Calculated properties

PET-OMat-S (machine-learned potential) predicts that the lanthanum nickel copper carbide La2NiCuC (P4/mmm) has an energy of formation of -0.2 eV/atom.
HSE06 predicts that intermetallic V6CuNi (Pm-3) has an energy of formation of 0.0 eV/atom.
HSE06 gives the lanthanum nickel arsenide LaNi2As2 (P-3m1) an energy of formation of -0.8 eV/atom.
PBEsol predicts that ordered InAs0.2Sb0.8 (I-4m2) has an energy of formation of -0.1 eV/atom.
LDA predicts that the lanthanum yttrium molybdenum nitride LaYMo2N6 (Pm) has an energy of formation of -1.2 eV/atom.
r²SCAN+SOC predicts that C3NNb6 (R3) has an energy of formation of -0.8 eV/atom.
HSE06 predicts that intermetallic Au4CuAl (Cmmm) (remark: doubtful: it includes the strain energy of another functional's geometry) has an energy of formation of -0.2 eV/atom.
MS2 predicts that the niobium vanadium boride NbVB4 (Pmmm) ((1,1) superlattice) has an energy of formation of -0.7 eV/atom.
HSE06 gives the yttrium aluminum germanide YAl2Ge2 (P-3m1) (remark: doubtful: it includes the strain energy of another functional's geometry) an energy of formation of -0.5 eV/atom.
r²SCAN predicts that Ti2GaN (R3m) has an energy of formation of -1.3 eV/atom.
LDA predicts that Al2In2SnO8 (C2/m) (remark: doubtful: it includes the strain energy of another functional's geometry) has an energy of formation of -2.5 eV/atom.
r²SCAN+rVV10 gives Os6AlSi (P4/mmm) an energy of formation of 0.3 eV/atom.
PET-OMat-S (machine-learned potential) predicts that the yttrium bismuth antimonide Y4Bi3Sb (Cmmm) has an energy of formation of -1.0 eV/atom.
PET-OMat-S (machine-learned potential) predicts that As2Ga2InP (Cm) has an energy of formation of -0.3 eV/atom.
r²SCAN+SOC predicts that intermetallic Rh3Al (P6_3/mmc) has an energy of formation of -0.5 eV/atom.
HSE06 gives RuPtO4 (Cmmm) an energy of formation of -0.7 eV/atom.
PET-MAD-S 1.6+D3(BJ) (machine-learned potential) gives ordered Li3Sb0.5As0.5 (P4/mmm) ((1,1) superlattice) an energy of formation of -0.8 eV/atom.
HSE06 gives ScHfRuCu (F-43m) an energy of formation of -0.5 eV/atom.
vdW-DF-cx gives SrPdCd4 (P-6m2) an energy of formation of -0.4 eV/atom.
PBEsol predicts that the hafnium tantalum aluminum carbide HfTa2AlC4 (Pmmm) has an energy of formation of -0.5 eV/atom.
PET-OMat-S (machine-learned potential) predicts that BaAu2InS4 (I222) has an energy of formation of -0.7 eV/atom.
PBEsol gives intermetallic Ni3FeAl4 (P4/mmm) an energy of formation of -0.6 eV/atom.
r²SCAN predicts that Hg2SeTe (Pmmn) has an energy of formation of -0.1 eV/atom.
r²SCAN predicts that the rubidium magnesium oxide Rb2MgO2 (Ibam) has an energy of formation of -1.8 eV/atom.